Relaxed structures from a DFT study of Sc on Si's site at the Si core of the Frank partial of vacancy type in SiC (P63mc)

They can include metastable forms and reference structures, such as a clean host or a free molecule. Learned potentials proposed many of the starting structures, and made any amorphous part.

The defect in the dipole's cell (C360ScSi359, charge +1), relaxed in r2SCAN:
720
Lattice="15.9459 -19.0004 0.0069 16.0182 19.0004 0.1043 0 0 12.3107" pbc="T T T"
Si 21.263 -10.881 0.045
Si 19.468 -8.433 0.049
C 21.252 -8.987 0.055
Si 24.786 -8.047 0.065
C 14.19 -6.488 0.05
C 19.477 -6.544 0.073
Si 15.974 -5.929 0.069
Si 21.224 -5.861 0.069
C 16.022 -4.059 0.106
C 21.25 -3.999 0.097
C 10.704 -3.708 0.068
Si 17.782 -3.437 0.112
Si 12.542 -3.335 0.104
Si 21.298 -0.92 0.124
C 8.988 2.869 0.119
Si 21.254 3.973 0.145
C 10.689 5.61 0.117
Si 7.118 5.748 0.066
C 21.28 5.838 0.106
C 16.01 5.932 0.123
Si 12.457 6.377 0.119
Si 17.772 6.57 0.115
C 7.126 7.659 0.065
C 12.465 8.26 0.097
C 17.768 8.463 0.09
Si 10.657 8.68 0.086
Si 15.994 9.079 0.09
C 10.656 10.574 0.064
C 17.853 -1.565 0.151
C 12.682 -1.51 0.188
Si 10.973 -0.868 0.236
Si 16.116 -0.934 0.162
C 16.117 0.932 0.194
Si 19.522 1.548 0.215
Si 14.382 1.552 0.208
C 14.291 3.413 0.163
C 19.492 3.418 0.155
Si 10.732 3.748 0.154
Si 16.03 4.058 0.153
C 11.038 0.921 0.295
C 21.25 0.905 0.285
Si 9.219 1.027 0.399
Si 6.358 0.231 1.222
C 4.497 -0.355 1.343
C 25.42 0.49 1.331
C 7.996 -3.318 1.406
C 2.632 -2.9 1.443
Si 4.461 -2.305 1.417
Si 0.806 0.331 1.423
C 16.795 -16.747 1.468
C 18.624 -14.196 1.519
C 13.251 -14.021 1.499
Si 15.044 -13.476 1.512
Si 20.41 -13.515 1.548
C 15.048 -11.562 1.542
C 9.731 -11.104 1.517
Si 13.287 -10.821 1.536
C 7.944 -8.391 1.5
Si 11.511 -8.148 1.538
C 6.163 -5.676 1.475
Si 7.969 -5.225 1.462
C 30.912 -0.297 1.535
Si 27.262 0.576 1.469
C 6.352 2.288 1.479
Si 2.674 2.882 1.468
C 20.403 -11.583 1.574
Si 18.607 -10.994 1.562
C 18.596 -9.094 1.581
C 13.264 -8.93 1.555
C 23.92 -8.742 1.602
Si 16.825 -8.455 1.577
Si 22.115 -8.297 1.597
C 16.839 -6.567 1.604
C 22.117 -6.411 1.612
C 11.515 -6.266 1.556
Si 18.601 -5.936 1.615
Si 13.333 -5.832 1.592
Si 23.85 -5.686 1.603
C 18.639 -4.065 1.644
C 13.39 -3.983 1.639
C 23.883 -3.768 1.601
Si 20.384 -3.402 1.646
Si 25.677 -3.406 1.593
Si 9.813 -3.01 1.61
C 29.118 -2.918 1.565
Sc 24.182 -1.215 1.581
C 27.421 2.555 1.563
Si 29.222 3.053 1.574
Si 8.039 3.31 1.632
Si 23.885 3.783 1.57
C 8.03 5.224 1.618
C 23.936 5.632 1.587
Si 25.756 5.998 1.599
Si 9.776 6.098 1.647
Si 20.418 6.5 1.641
C 9.795 7.988 1.629
Si 7.978 8.372 1.606
C 15.122 8.427 1.634
C 20.419 8.385 1.62
Si 23.995 8.719 1.607
Si 13.33 8.941 1.631
Si 18.658 9.075 1.624
C 13.317 10.85 1.608
C 18.642 10.975 1.606
Si 11.51 11.284 1.603
Si 22.203 11.413 1.601
Si 16.862 11.634 1.603
C 11.489 13.225 1.591
C 16.843 13.558 1.582
Si 13.234 14.105 1.581
Si 18.644 14.175 1.575
Si 14.994 16.768 1.553
Si 15.172 -3.417 1.651
C 15.264 -1.553 1.699
C 20.467 -1.547 1.688
Si 13.539 -0.914 1.725
Si 18.709 -0.939 1.695
Si 16.951 1.562 1.732
C 11.677 3.325 1.705
C 22.105 3.324 1.685
C 16.894 3.439 1.695
Si 13.408 3.992 1.697
Si 18.641 4.053 1.689
C 13.371 5.846 1.663
C 18.642 5.929 1.657
Si 15.126 6.538 1.658
C 9.944 -1.178 1.804
C 13.561 0.929 1.757
C 18.688 0.926 1.75
Si 11.823 1.509 1.808
Si 22.165 1.466 1.85
C 8.76 -0.067 2.047
C 7.28 -0.558 2.613
Si 24.583 1.243 2.809
Si 7.18 -2.51 2.901
Si 3.574 0.308 2.916
C 14.062 -16.681 3.005
Si 15.89 -16.09 3.014
C 15.923 -14.167 3.046
Si 12.388 -13.295 3.042
Si 8.845 -7.851 3.039
C 8.829 -5.951 3.018
Si 5.314 -4.948 3.006
C 5.346 -3.004 2.967
C 1.728 -0.321 2.953
C 28.101 -0.251 3.043
C 3.593 2.241 2.999
Si 5.409 2.91 3.027
Si 17.719 -13.551 3.062
C 17.72 -11.633 3.094
C 12.384 -11.384 3.07
Si 15.944 -10.966 3.088
Si 21.263 -10.882 3.121
Si 10.637 -10.571 3.059
C 15.934 -9.072 3.11
C 21.251 -8.988 3.128
C 10.598 -8.68 3.07
Si 14.175 -8.365 3.101
Si 19.467 -8.434 3.127
Si 24.786 -8.047 3.141
C 14.19 -6.488 3.128
C 24.783 -6.158 3.136
Si 15.974 -5.929 3.147
Si 10.657 -5.572 3.095
C 10.704 -3.708 3.145
Si 28.206 -2.281 3.102
Si 29.991 0.372 3.076
C 24.707 3.068 3.085
Si 26.564 3.325 3.105
C 5.386 4.875 3.08
C 26.606 5.244 3.135
Si 7.118 5.748 3.144
Si 23.078 6.32 3.136
C 7.126 7.659 3.143
C 23.078 8.196 3.144
C 10.656 10.573 3.146
C 21.304 10.843 3.142
C 15.974 10.985 3.146
Si 14.178 11.556 3.143
Si 19.541 11.585 3.14
C 14.147 13.502 3.122
C 19.529 13.506 3.118
Si 15.938 14.193 3.117
C 15.91 16.122 3.096
Si 17.738 16.755 3.084
C 19.474 -6.548 3.151
Si 21.22 -5.867 3.163
Si 26.517 -5.34 3.165
C 16.021 -4.06 3.183
C 21.243 -4.009 3.176
Si 17.782 -3.437 3.19
Si 12.541 -3.335 3.182
Si 22.955 -3.301 3.218
C 26.504 -3.27 3.158
C 17.854 -1.565 3.231
Si 16.116 -0.934 3.24
C 8.988 2.869 3.197
C 14.291 3.413 3.24
C 19.494 3.418 3.231
Si 10.732 3.748 3.232
Si 21.256 3.972 3.219
Si 16.031 4.058 3.23
C 10.689 5.61 3.194
C 21.281 5.837 3.179
C 16.01 5.932 3.2
Si 12.457 6.376 3.197
Si 17.772 6.57 3.192
C 12.466 8.26 3.175
C 17.768 8.463 3.167
Si 10.657 8.679 3.166
Si 21.323 8.951 3.154
Si 15.994 9.079 3.168
C 12.682 -1.51 3.265
C 23.013 -1.481 3.304
Si 10.973 -0.868 3.313
Si 21.294 -0.927 3.27
C 16.117 0.931 3.271
Si 19.538 1.55 3.296
Si 14.382 1.552 3.286
C 11.038 0.921 3.372
C 21.282 0.908 3.375
Si 9.219 1.027 3.476
Si 6.358 0.231 4.3
C 4.496 -0.356 4.421
C 25.273 0.435 4.43
C 16.794 -16.749 4.547
Si 7.968 -5.225 4.539
C 7.996 -3.318 4.484
C 2.631 -2.901 4.521
Si 4.461 -2.305 4.495
Si 0.804 0.33 4.503
Si 2.673 2.881 4.547
C 18.623 -14.197 4.597
C 13.238 -14.037 4.577
Si 15.037 -13.486 4.589
Si 20.41 -13.515 4.625
C 15.043 -11.568 4.62
C 9.731 -11.103 4.595
Si 18.607 -10.995 4.64
Si 13.286 -10.822 4.613
C 13.264 -8.931 4.632
C 7.944 -8.39 4.577
Si 11.511 -8.148 4.616
C 11.515 -6.266 4.634
C 6.163 -5.676 4.553
C 29.119 -2.921 4.644
C 30.91 -0.3 4.616
Si 27.204 0.531 4.561
C 6.352 2.288 4.557
C 27.375 2.516 4.639
Si 23.883 3.787 4.65
Si 14.989 16.765 4.634
C 20.403 -11.583 4.651
C 18.596 -9.095 4.66
C 23.923 -8.743 4.68
Si 16.825 -8.456 4.656
Si 22.112 -8.308 4.678
C 16.838 -6.568 4.683
C 22.113 -6.439 4.693
Si 18.599 -5.938 4.694
Si 13.333 -5.832 4.669
Si 23.856 -5.724 4.7
C 18.633 -4.067 4.723
C 13.39 -3.983 4.716
C 23.851 -3.914 4.7
Si 15.172 -3.417 4.728
Si 20.374 -3.401 4.73
Si 9.813 -3.01 4.687
Si 25.47 -2.965 4.707
Si 24.179 -1.096 4.669
Si 29.198 3.029 4.652
Si 8.038 3.31 4.71
C 8.03 5.223 4.696
C 23.937 5.635 4.662
C 13.372 5.845 4.74
C 18.642 5.929 4.734
Si 25.757 6 4.678
Si 9.777 6.098 4.725
Si 15.127 6.537 4.735
Si 20.418 6.5 4.717
C 9.796 7.985 4.707
Si 7.98 8.373 4.684
C 15.124 8.425 4.711
C 20.419 8.385 4.696
Si 23.995 8.719 4.684
Si 13.332 8.94 4.71
Si 18.658 9.074 4.701
C 13.32 10.847 4.686
C 18.642 10.975 4.683
Si 11.514 11.287 4.687
Si 22.202 11.413 4.678
Si 16.862 11.634 4.681
C 11.503 13.222 4.68
C 16.842 13.557 4.66
Si 13.232 14.103 4.66
Si 18.643 14.174 4.653
C 15.263 -1.553 4.777
C 20.428 -1.546 4.792
Si 13.538 -0.914 4.802
Si 18.691 -0.936 4.785
C 13.561 0.929 4.835
C 18.688 0.929 4.826
Si 16.951 1.565 4.808
C 11.677 3.325 4.783
C 22.098 3.347 4.766
C 16.894 3.441 4.772
Si 13.408 3.992 4.774
Si 18.642 4.053 4.766
C 9.943 -1.178 4.881
Si 11.823 1.509 4.886
Si 22.167 1.503 4.958
C 8.76 -0.067 5.125
C 7.28 -0.558 5.691
Si 24.483 1.271 5.908
C 5.346 -3.004 6.044
Si 7.18 -2.511 5.978
C 1.727 -0.322 6.031
Si 3.574 0.308 5.994
C 14.049 -16.691 6.082
Si 15.882 -16.095 6.09
C 15.918 -14.171 6.124
Si 17.717 -13.554 6.14
Si 12.385 -13.298 6.121
C 12.385 -11.385 6.147
Si 10.637 -10.571 6.137
C 10.598 -8.68 6.148
Si 8.845 -7.852 6.117
C 8.829 -5.952 6.096
Si 5.314 -4.949 6.084
C 28.07 -0.271 6.12
C 3.592 2.24 6.077
Si 5.408 2.91 6.104
C 17.718 -11.635 6.171
Si 15.942 -10.969 6.165
Si 21.263 -10.885 6.2
C 15.933 -9.074 6.187
C 21.25 -8.996 6.209
Si 14.174 -8.366 6.179
Si 19.468 -8.435 6.206
Si 24.799 -8.048 6.224
C 14.19 -6.489 6.206
C 19.476 -6.547 6.229
C 24.804 -6.178 6.223
Si 15.973 -5.93 6.225
Si 21.226 -5.866 6.235
Si 10.657 -5.572 6.172
Si 26.517 -5.263 6.226
C 10.703 -3.708 6.223
Si 22.98 -3.318 6.232
C 26.497 -3.335 6.211
Si 28.167 -2.32 6.181
C 23.136 -1.426 6.229
Si 29.974 0.361 6.151
C 24.704 3.086 6.168
Si 26.549 3.323 6.188
C 5.386 4.875 6.157
C 26.605 5.243 6.212
Si 7.118 5.747 6.222
Si 23.077 6.323 6.214
C 7.127 7.657 6.22
C 23.078 8.198 6.221
C 17.77 8.463 6.245
Si 10.662 8.677 6.244
Si 21.323 8.951 6.232
Si 15.995 9.078 6.246
C 10.665 10.563 6.223
C 21.304 10.843 6.22
C 15.975 10.984 6.224
Si 14.179 11.555 6.221
Si 19.54 11.584 6.218
C 14.149 13.5 6.2
C 19.528 13.506 6.196
Si 15.936 14.192 6.196
C 15.909 16.12 6.174
Si 17.736 16.754 6.161
C 16.019 -4.06 6.262
C 21.245 -4.001 6.254
Si 17.778 -3.437 6.269
Si 12.541 -3.336 6.259
C 17.842 -1.565 6.315
C 12.68 -1.51 6.342
Si 16.109 -0.934 6.321
Si 21.332 -0.917 6.315
C 16.117 0.932 6.348
C 8.988 2.869 6.274
C 14.291 3.413 6.318
C 19.493 3.419 6.31
Si 10.732 3.747 6.309
Si 21.251 3.983 6.3
Si 16.031 4.057 6.308
C 10.689 5.608 6.271
C 21.279 5.844 6.259
C 16.011 5.932 6.278
Si 12.459 6.375 6.275
Si 17.773 6.569 6.269
C 12.47 8.256 6.252
Si 10.972 -0.868 6.391
C 11.037 0.921 6.45
Si 19.532 1.549 6.376
Si 14.382 1.553 6.363
C 21.27 0.912 6.457
Si 9.218 1.027 6.554
Si 6.358 0.23 7.378
C 4.497 -0.356 7.499
C 25.26 0.455 7.501
C 16.789 -16.751 7.623
C 6.163 -5.677 7.631
Si 7.968 -5.225 7.617
C 7.995 -3.318 7.562
C 2.632 -2.901 7.598
Si 4.461 -2.305 7.572
Si 0.8 0.327 7.578
Si 27.19 0.533 7.634
C 6.352 2.288 7.635
Si 2.671 2.88 7.623
C 18.621 -14.198 7.675
C 13.237 -14.039 7.654
Si 15.035 -13.487 7.667
Si 20.409 -13.517 7.703
C 15.043 -11.57 7.698
C 20.402 -11.586 7.73
C 9.732 -11.102 7.672
Si 18.607 -10.995 7.717
Si 13.286 -10.823 7.691
C 18.596 -9.095 7.737
C 13.263 -8.931 7.71
Si 16.825 -8.457 7.733
C 7.944 -8.39 7.655
Si 11.511 -8.148 7.693
C 11.514 -6.266 7.712
Si 13.332 -5.832 7.747
C 29.114 -2.929 7.721
Si 24.217 -1.099 7.703
C 30.902 -0.304 7.691
C 27.371 2.517 7.716
Si 29.194 3.027 7.729
Si 23.88 3.796 7.73
C 23.936 5.641 7.741
C 11.5 13.216 7.747
C 16.843 13.557 7.738
Si 13.223 14.095 7.737
Si 18.643 14.174 7.73
Si 14.981 16.76 7.709
C 23.924 -8.749 7.758
Si 22.115 -8.307 7.753
C 16.838 -6.568 7.76
C 22.115 -6.438 7.768
Si 18.6 -5.937 7.77
Si 23.861 -5.717 7.759
C 18.635 -4.065 7.8
C 13.388 -3.983 7.794
C 23.846 -3.899 7.757
Si 15.169 -3.417 7.806
Si 20.381 -3.404 7.8
Si 9.813 -3.01 7.765
Si 25.492 -2.97 7.75
C 20.467 -1.547 7.843
Si 8.038 3.31 7.787
C 22.095 3.352 7.843
Si 18.642 4.054 7.845
C 8.031 5.223 7.774
C 13.372 5.844 7.818
C 18.642 5.93 7.812
Si 25.757 6 7.755
Si 9.778 6.097 7.802
Si 15.127 6.537 7.813
Si 20.418 6.503 7.797
C 9.798 7.984 7.784
Si 7.981 8.371 7.762
C 15.124 8.425 7.789
C 20.419 8.386 7.775
Si 23.995 8.719 7.762
Si 13.333 8.941 7.786
Si 18.658 9.075 7.779
C 13.321 10.845 7.763
C 18.642 10.975 7.761
Si 11.515 11.298 7.758
Si 22.202 11.412 7.756
Si 16.862 11.634 7.759
C 15.256 -1.553 7.854
Si 13.534 -0.913 7.88
Si 18.708 -0.938 7.851
C 13.56 0.929 7.911
C 18.687 0.927 7.905
Si 16.95 1.563 7.886
C 11.677 3.325 7.861
C 16.894 3.44 7.851
Si 13.408 3.991 7.852
C 9.944 -1.178 7.959
Si 11.822 1.509 7.963
Si 22.163 1.507 8.035
C 8.76 -0.067 8.203
C 7.28 -0.558 8.768
Si 24.481 1.277 8.987
C 5.346 -3.004 9.122
Si 7.18 -2.511 9.056
C 1.728 -0.322 9.106
Si 3.574 0.308 9.07
C 14.049 -16.69 9.158
Si 15.882 -16.095 9.167
C 15.918 -14.171 9.201
Si 17.717 -13.554 9.217
Si 12.385 -13.297 9.198
C 17.718 -11.635 9.249
C 12.385 -11.385 9.225
Si 15.942 -10.968 9.242
Si 10.637 -10.571 9.215
C 10.598 -8.68 9.226
Si 8.845 -7.852 9.195
C 8.829 -5.952 9.174
Si 5.314 -4.949 9.162
C 23.139 -1.422 9.24
C 28.069 -0.269 9.193
Si 29.974 0.361 9.225
C 3.593 2.24 9.153
Si 5.409 2.91 9.182
C 24.704 3.09 9.247
C 5.386 4.875 9.235
C 15.91 16.12 9.249
Si 17.737 16.754 9.237
Si 21.263 -10.885 9.277
C 15.933 -9.073 9.264
C 21.25 -8.995 9.286
Si 14.174 -8.366 9.256
Si 19.469 -8.434 9.282
Si 24.798 -8.046 9.295
C 14.19 -6.489 9.283
C 19.476 -6.546 9.306
C 24.803 -6.175 9.294
Si 15.973 -5.93 9.302
Si 21.227 -5.865 9.306
Si 10.657 -5.572 9.25
Si 26.517 -5.261 9.281
C 16.02 -4.06 9.339
C 21.246 -3.999 9.33
C 10.703 -3.708 9.301
Si 17.779 -3.437 9.344
Si 12.541 -3.335 9.338
Si 22.981 -3.313 9.282
C 26.497 -3.334 9.283
Si 28.167 -2.319 9.252
Si 26.549 3.324 9.266
C 26.606 5.244 9.29
C 10.689 5.609 9.35
Si 7.118 5.747 9.3
C 21.279 5.844 9.339
Si 23.078 6.323 9.294
Si 17.772 6.57 9.348
C 7.127 7.657 9.298
C 23.078 8.198 9.3
C 12.469 8.256 9.33
C 17.769 8.463 9.323
Si 10.661 8.678 9.319
Si 21.323 8.951 9.311
Si 15.994 9.078 9.323
C 10.664 10.565 9.298
C 21.304 10.843 9.298
C 15.975 10.984 9.302
Si 14.179 11.555 9.297
Si 19.54 11.585 9.296
C 14.149 13.5 9.279
C 19.528 13.506 9.274
Si 15.936 14.192 9.272
C 17.843 -1.566 9.378
C 12.68 -1.51 9.422
Si 16.11 -0.934 9.391
Si 21.334 -0.918 9.383
C 16.114 0.932 9.424
Si 14.38 1.552 9.44
C 8.988 2.869 9.352
C 14.291 3.413 9.396
C 19.493 3.419 9.389
Si 10.732 3.747 9.387
Si 21.252 3.982 9.379
Si 16.03 4.058 9.386
C 16.01 5.932 9.356
Si 12.459 6.375 9.352
Si 10.972 -0.868 9.469
C 11.038 0.921 9.528
C 21.267 0.91 9.533
Si 19.53 1.548 9.454
Si 9.219 1.027 9.632
Si 6.358 0.231 10.455
C 7.996 -3.318 10.639
Si 4.461 -2.305 10.649
C 4.496 -0.356 10.576
C 25.264 0.452 10.568
C 16.794 -16.749 10.699
C 13.238 -14.037 10.732
Si 15.037 -13.485 10.745
C 7.944 -8.39 10.734
C 6.163 -5.676 10.708
Si 7.968 -5.225 10.695
C 2.631 -2.901 10.675
Si 24.189 -1.083 10.741
Si 0.805 0.33 10.653
Si 27.197 0.535 10.707
C 6.352 2.288 10.712
Si 2.673 2.881 10.7
C 18.623 -14.197 10.752
Si 20.41 -13.515 10.781
C 15.043 -11.568 10.776
C 20.403 -11.583 10.808
C 9.732 -11.102 10.75
Si 18.607 -10.994 10.795
Si 13.286 -10.821 10.768
C 18.597 -9.094 10.815
C 13.264 -8.93 10.787
C 23.922 -8.743 10.835
Si 16.825 -8.456 10.81
Si 22.112 -8.306 10.827
Si 11.511 -8.148 10.771
C 16.838 -6.567 10.837
C 22.114 -6.436 10.843
C 11.515 -6.266 10.789
Si 18.6 -5.937 10.847
Si 13.333 -5.832 10.825
Si 23.855 -5.716 10.819
C 23.851 -3.902 10.817
Si 9.813 -3.01 10.843
Si 25.473 -2.958 10.793
C 29.119 -2.921 10.798
C 30.913 -0.3 10.764
C 27.375 2.518 10.794
Si 29.198 3.029 10.807
Si 23.884 3.788 10.812
C 23.937 5.637 10.821
Si 25.757 6 10.833
Si 7.98 8.373 10.839
Si 23.995 8.719 10.841
C 13.32 10.847 10.841
C 18.642 10.975 10.839
Si 11.514 11.288 10.83
Si 22.202 11.413 10.834
Si 16.862 11.634 10.836
C 11.503 13.224 10.814
C 16.842 13.557 10.816
Si 13.232 14.104 10.813
Si 18.643 14.174 10.808
Si 14.99 16.765 10.783
C 18.635 -4.067 10.877
C 13.39 -3.983 10.872
Si 15.172 -3.417 10.884
Si 20.375 -3.401 10.871
C 15.264 -1.553 10.932
C 20.432 -1.547 10.898
Si 18.691 -0.936 10.917
Si 8.038 3.31 10.865
C 11.677 3.325 10.939
C 22.099 3.345 10.921
C 16.892 3.441 10.928
Si 13.408 3.992 10.93
Si 18.64 4.054 10.923
C 8.03 5.223 10.851
C 13.371 5.845 10.897
C 18.642 5.93 10.89
Si 9.777 6.098 10.88
Si 15.126 6.537 10.891
Si 20.418 6.501 10.876
C 9.796 7.986 10.861
C 15.123 8.426 10.867
C 20.419 8.385 10.854
Si 13.331 8.941 10.863
Si 18.658 9.075 10.858
C 9.944 -1.178 11.037
Si 13.538 -0.914 10.958
C 13.561 0.929 10.99
C 18.678 0.928 10.978
Si 11.823 1.509 11.041
Si 16.945 1.564 10.962
Si 22.168 1.498 11.11
C 8.76 -0.067 11.281
C 7.28 -0.558 11.846
Si 7.18 -2.51 12.134
Si 3.575 0.308 12.148
Si 24.525 1.247 12.092
C 14.061 -16.682 12.234
Si 15.889 -16.09 12.243
Si 5.314 -4.948 12.239
C 5.346 -3.004 12.2
C 23.034 -1.444 12.184
C 1.728 -0.321 12.184
C 3.593 2.241 12.231
C 15.923 -14.166 12.279
Si 17.719 -13.551 12.294
Si 12.389 -13.294 12.276
C 17.72 -11.633 12.326
C 12.385 -11.383 12.303
Si 15.944 -10.965 12.319
Si 10.637 -10.571 12.292
C 15.934 -9.071 12.341
C 10.598 -8.68 12.303
Si 14.175 -8.365 12.334
Si 8.845 -7.851 12.272
C 8.829 -5.951 12.251
Si 10.657 -5.572 12.328
Si 26.516 -5.342 12.344
Si 22.963 -3.286 12.303
C 26.502 -3.263 12.335
Si 28.208 -2.278 12.328
C 28.108 -0.253 12.263
Si 29.994 0.371 12.298
Si 5.409 2.91 12.259
C 24.711 3.078 12.327
Si 26.56 3.325 12.348
C 5.386 4.875 12.313
C 15.911 16.122 12.327
Si 17.738 16.755 12.316
C 24.781 -6.158 12.378
C 26.608 5.246 12.367
Si 23.078 6.32 12.371
C 23.078 8.196 12.378
Si 21.323 8.951 12.388
C 21.304 10.843 12.376
C 15.974 10.985 12.38
Si 14.178 11.556 12.375
Si 19.541 11.585 12.374
C 14.147 13.502 12.357
C 19.529 13.506 12.352
Si 15.938 14.193 12.351
